First-principles data

tetragonal LiNi15Th16N32 (I4/m), neutral N monovacancy (VN)
functional: r2SCAN meta-GGA
change of the net moment by a vacancy: 0.00 μB

tetragonal CsIn2GaSb2Te2 (I-4m2), neutral In monovacancy (VIn)
functional: r2SCAN+rVV10
change of the net moment by a vacancy: 0.00 μB

rhombohedral BiIn(BO3)2 (R-3), neutral O monovacancy (VO)
functional: HSE06 hybrid DFT
change of the net moment by a vacancy: 0.00 μB

Zr3NiPt2In2Sb (Imm2), neutral In vacancy
functional: r2SCAN meta-GGA
change of the net moment by a vacancy: 0.00 μB

triclinic Li23Zr12N23 (P1), neutral N monovacancy (VN)
functional: r2SCAN meta-GGA
change of the net moment by a vacancy: 0.00 μB

triclinic Na3LiMo6Se8 (P1), neutral Se monovacancy (VSe)
functional: r2SCAN meta-GGA
change of the net moment by a vacancy: 0.00 μB

monoclinic Ti18Ta2O41 (C2), neutral O monovacancy (VO)
functional: r2SCAN+U
change of the net moment by a vacancy: 0.00 μB

Co2ScAl3O8 (R-3m), neutral O vacancy
functional: r2SCAN+U
change of the net moment by a vacancy: 0.00 μB

trigonal Hf6ON2 (P-31m), neutral N monovacancy (VN)
functional: r2SCAN meta-GGA
change of the net moment by a vacancy: 0.00 μB

K7Sc2In7O16 (R3m), neutral In vacancy
functional: r2SCAN meta-GGA
change of the net moment by a vacancy: 1 μB

Na7Nb8O24 (R3), neutral O vacancy
functional: r2SCAN meta-GGA
change of the net moment by a vacancy: 0.00 μB

triclinic NiV11O18 (P1), neutral O monovacancy (v(O))
functional: r2SCAN meta-GGA
change of the net moment by a vacancy: 2 μB